formula & space group & system & theory & magnetic moment [μB/atom] \\
\hline
Li₃Co₂NiO₆ & C2/m, monoclinic & +1.6% isotropic strain within the (001) plane & DFT (LDA) & 0.1 \\
NaNiO₂ (sodium nickel oxide) & P2₁/c, monoclinic & +3% isotropic strain within the (001) plane & DFT-PBEsol & 0.2 \\